Simulation summary

SevenNet-0 (machine-learned potential) predicts that the (110) surface of KNaSe in F-43m (12.9 Å film) has an E_surf of 0.21 J m⁻². GGA-PBE predicts that the (010) surface of Sc2InAlN4 in C2/m (4.8 Å film) has an E_surf of 2.23 J m⁻².